DFT results

Calculations on Ag1 As1 O2 [C2] with PBEsol yield a smallest interatomic separation of 1.731 angstrom.

Calculations on Ge2 Mo1 Si2 W1 [Cm] with PBE yield a smallest interatomic separation of 2.635 angstrom.